DFT results

r2SCAN on HSE06 geometries run on monoclinic zirconium dioxide, (Sc_Zr + Cl_O) complex, charge +1, spin 1/2, on the O site with 3 Zr at a mean 2.09 Å, about C1 symmetry, nucleus: O with 3 Zr at 2.04 to 2.17 Å, 2.65 Å from the atom with the most spin (remark: this charge is never the stable one) finished: quadrupole coupling eQVzz/h of ¹⁷O = -1.00 MHz, net spin on the atom (in its Voronoi cell) = 0.063 electrons
r2SCAN on HSE06 geometries run on o-hafnia (Pca21), point defect La_Hf, charge +1, spin 1, about C1 symmetry, nucleus: O with 3 Hf at 2.13 to 2.24 Å and 1 O at 2.29 Å, with the most spin (remark: a lower, rearranged state exists; the defect's images may have set the spin's place; the electron may be partly the host's own) finished: quadrupole coupling eQVzz/h of ¹⁷O = -7.71 MHz, net spin on the atom (in its Voronoi cell) = 0.521 electrons